DFT results

crystal  space group  theory  result
CuAs4S3Cl  Pbcm  r²SCAN+rVV10  elastic tensor component C11 30.6 GPa; elastic tensor component C12 3.4 GPa; elastic tensor component C13 11.9 GPa; elastic tensor component C22 34.5 GPa; elastic tensor component C23 12.6 GPa; elastic tensor component C33 30.0 GPa
La₂YCoIn  No. 123  DFT-r2SCAN  nearest-neighbour bond length d(La–Co) 2.55 Å; nearest-neighbour bond length d(Y–Co) 2.76 Å; nearest-neighbour bond length d(Y–In) 3.61 Å